DFT results

According to HSE06, the Rb2Cd2SSe2 (1 1 0) surface [C2/m] (thickness t = 4.1 Å) has a valence band maximum below the vacuum level of 4.86 eV. At the r2SCAN+rVV10 level, a neutral La vacancy (V_La) (next to 3 Rh) in La8Rh3Co [R-3m] (24 atoms/cell) (remark: doubtful: it relaxed to a cell whose proportions differ from the given one's by over 8%) shows a DOS near EF (about ±0.4 eV) of 0.874 states/eV per atom. According to HSE06, GdCu2Ge2 [I4/mmm] has a theoretical Eg of 0.00 eV. According to HSE06+D3(BJ), a neutral Te vacancy (site 1 of 5) in Pt5S2Se3Te5 [P3m1] (60-atom cell) has a DOS near EF (about ±0.4 eV) of 0.207 states/eV per atom. According to r2SCAN+D3(BJ), the TaPt (1 1 0) surface [P4/nmm] (thickness t = 11.8 Å) has a workfunction of 4.78 eV. At the HSE06 level, the (110) surface of Hf5CN4 [C2/m] (6.0 Å film) (remark: doubtful: it includes the strain energy of another functional's geometry) shows a surface energy γ of 2.84 J/m^2. At the r2SCAN+D3(BJ) level, the SrTl (1 1 0) surface [Pm-3m] (thickness t = 14.2 Å) shows a DOS near EF (about ±0.2 eV) of 0.583 states/eV per atom. At the HSE06 level, AuAlS2 [C2/m] shows a GH of 33.40 GPa, a Young's modulus (Voigt–Reuss–Hill average) of 88.70 GPa, a νH of 0.328, a polycrystalline longitudinal sound velocity of 4.604 km/s, a transverse elastic wave velocity in the polycrystal of 2.331 km/s and a Debye temperature from elastic constants of 289.2 K. According to TM, the KMnTe2 (1 0 0) surface [I-4m2] (thickness t = 4.3 Å) has a DOS near EF (about ±0.2 eV) of 0.289 states/eV per atom, a spin polarisation in the vicinity of the Fermi level of 96.90 % and a maximum local spin moment of 3.857 μB. At the r²SCAN level, the BaMgO2 (0 1 0) surface [Pnma] (thickness t = 8.7 Å) shows an electron affinity of 1.17 eV. According to PET-OMat-S (machine-learned potential), Sc3Al2As3Se3 [Pmm2] has a frequency of the highest optical mode at Γ in the computed cell of 335.1 1/cm and an Al5As3Se3–Sc5As3Se3 mixing energy (Pmm2 endmembers as reference) of 12.99 meV per atom. At the LDA level, the (0001) surface of Ti4Nb3Pt2 [P-3m1] (8.4 Å film) shows a workfunction of 3.70 eV. According to r2SCAN+rVV10, an ultrathin sheet of SnBr2 (stannous bromide) [P-3m1] (2-layer) has an electron affinity of 4.19 eV. According to HSE06, the (010) surface of WMoSiGe3 [Cm] (6.5 Å film) has a theoretical Eg of 0.00 eV. According to HSE06, the AlSnS2 (11-20) surface [R-3m] (thickness t = 5.2 Å) has a DOS near EF (about ±0.2 eV) of 0.314 states/eV per atom. According to optPBE-vdW, a neutral Si-on-Bi antisite (site 2 of 2) in La8SiBi5 [I-4] (28-atom cell) has a DOS near EF (about ±0.4 eV) of 0.936 states/eV per atom. At the HSE06 level, the (10-10) surface of ZnPbF6 [R-3] (4.6 Å film) shows a valence band maximum below the vacuum level of 9.83 eV. According to PBEsol, pyrochlore europium hafnate has a lattice parameter along the a axis of 10.52 Å. According to r2SCAN+SOC, the Sc4RhPd2Ga (10-10) surface [R-3m] (thickness t = 4.0 Å) has a DOS near EF (about ±0.2 eV) of 0.671 states/eV per atom. At the r²SCAN level, P substituting for Se (3-fold site) in CuBSe2 [C2/m] (1 in 16) shows an energy of substitution of 0.99 eV. According to r²SCAN, a neutral Se vacancy (site 1 of 2) in K2Cu3Se4O12 [P-1] (42-atom cell) has a mean outward relaxation of the nearest neighbours around the defect of -0.603 Å and a maximum change in position of a host atom of 1.379 Å. At the vdW-DF-cx level, La4RuCuAu2 [Pmm2] (remark: doubtful: it includes the strain energy of another functional's geometry) shows a La4RuCu3–La4RuAu3 mixing energy (Pmm2 endmembers as reference) of 7.410 meV per atom. According to TASK, the Sc6Sb3AsSe2 (0 1 0) surface [C2/m] (thickness t = 17.7 Å) has a DOS near EF (about ±0.2 eV) of 0.367 states/eV per atom. At the r²SCAN level, the Y3Pd2Sn3 (10-10) surface [P-62m] (thickness t = 6.5 Å) shows a workfunction of 3.76 eV. At the WC level, the Fe2CoNi3 (0 1 0) surface [Cmmm] (thickness t = 5.2 Å) (remark: doubtful) shows a spin polarisation in the vicinity of the Fermi level of -68.30 %. At the r²SCAN level, La2Pd4AgSi3 [P-4m2] shows a DOS near EF (about ±0.4 eV) of 0.532 states/eV per atom. According to SCAN+rVV10, an ultrathin sheet of Hf2TaS4Se2 [C2/m] (3-layer) has a DOS near EF (about ±0.2 eV) of 0.330 states/eV per atom. At the PBEsol level, Ba3ScAlO6 [Cmcm] shows a Ba3Al2O6–Ba3Sc2O6 mixing energy (I4/mmm endmembers as reference) of -15.95 meV per atom. According to PBEsol, P-site Sb (Sb_P) (next to 4 In) in In3Ga4P4As3 [R3m] (1-in-12 replacement) (remark: doubtful: it relaxed to a cell whose proportions differ from the given one's by over 8%) has a theoretical energy of the lowest unoccupied state relative to the highest occupied state of 0.000 eV. At the PBEsol level, the (110) surface of Rb3TaSe2Po2 [Fmm2] (12.7 Å film) shows a surface energy γ of 0.16 J/m^2. According to PET-OMat-S (machine-learned potential), the (001) surface of V4GaS8 [F-43m] (4.8 Å film) has a surface energy γ of 0.28 J/m^2. According to DD-RSH-CAM, a neutral Br vacancy (V_Br) (site 1 of 2) in Na2AgSbBr6 [R3] (40 atoms/cell) has a theoretical largest spacing between adjacent energy levels near the Fermi level of 2.449 eV, a theoretical energy of the lowest unoccupied state relative to the highest occupied state of 2.449 eV, a total magnetization of the cell of 1 μB and a maximum local spin moment of 0.585 μB.